Computed values

| formula | symmetry | system | functional | remark | result |
|---|---|---|---|---|---|
| Y2NCl3 | Pbcn | neutral Cl vacancy (8-fold site), 24-atom cell | SCAN+rVV10 | doubtful | computed largest spacing between adjacent energy levels near the Fermi level 2.107 eV |
| La3Se2S | P-3m1 | O substituting for S, 1 in 4 | r²SCAN | - | N(E) within ~0.4 eV of E_F 0.565 states/eV per atom |
| hexagonal Nb3V2N5 (niobium vanadium nitride) | P-6m2 | neutral missing Nb atom (site 1 of 2), simulation box of 40 atoms | mBEEF | - | N(E) within ~0.4 eV of E_F 0.242 states/eV per atom |
| monoclinic NpSi2 (neptunium disilicide) | C2/c | - | optPBE-vdW | - | N(E) within ~0.4 eV of E_F 1.675 states/eV per atom; maximum site-projected spin moment 3.519 μ_B |
| cubic Y2NiZn intermetallic | Fm-3m | (110) face, 9.7 Å slab | HSE | - | WF 3.37 eV |
| monoclinic ordered VSe0.75S1.25 | Cm | - | LDA | doubtful: it includes the strain energy of another functional's geometry | ΔE_f -0.94 eV per atom |
| GeSiC | Cm | - | HSE | - | N(E) within ~0.2 eV of E_F 0.055 states/eV per atom |
| Mn2Fe3Co2 | C2/m | (110) surface, 7.6 Å film | r²SCAN | - | N(E) within ~0.2 eV of E_F 0.696 states/eV per atom; spin polarisation near the Fermi level -56.82 %; maximum site-projected spin moment 3.925 μ_B |
| tetragonal La2Au2Al intermetallic | P4/mbm | neutral missing La atom, 30-atom cell, chemical potentials of the pure elements | r2SCAN+SOC | doubtful: it includes the strain energy of another functional's geometry | E_f 3.11 eV |
| orthorhombic Cs2AgCuO4 (cesium silver copper oxide) | Amm2 | - | r²SCAN | - | volume per atom 23.2 A^3/atom |
| monoclinic Au6In3Sb2 (gold indium antimonide) | P21/c | (001) face, 4.9 Å slab | HSE | doubtful: the cells may differ in a second way, such as a distortion that only some of them made, so their differences needn't come from the stated change | WF 4.41 eV |
| tetragonal AsCeORu | P4/nmm | - | GGA-PBEsol | - | N(E) within ~0.2 eV of E_F 1.236 states/eV per atom; spin polarisation near the Fermi level 65.17 %; maximum site-projected spin moment 0.508 μ_B |
| tetragonal Cu2O (red copper oxide) | P43212 | (101) face, 3.5 Å slab | BEEF-vdW | doubtful: it includes the strain energy of another functional's geometry | surface energy σ 0.39 J/m^2 |
| gamma-CuTi | P4/nmm | Sn on the Cu site, 1 of 16 replaced | r²SCAN | - | N(E) within ~0.4 eV of E_F 0.513 states/eV per atom |
| hexagonal Co5Cu intermetallic | P-6m2 | - | r²SCAN | - | lattice parameter along the a axis 2.473 angstrom; c-axis lattice parameter 12.27 angstrom; density 9.157 g/cc; average nearest-neighbor distance ⟨d_NN⟩ 2.449 angstrom; minimum distance between any two atoms 2.438 angstrom |
| orthorhombic MnFe4Co2 intermetallic | Fmm2 | Ga on the Co site (site 2 of 2), 25% Ga-doped | GGA-PBEsol | - | N(E) within ~0.4 eV of E_F 1.062 states/eV per atom; spin polarisation near the Fermi level 2.94 %; total spin magnetic moment of the cell 23.38 μ_B; maximum site-projected spin moment 2.536 μ_B |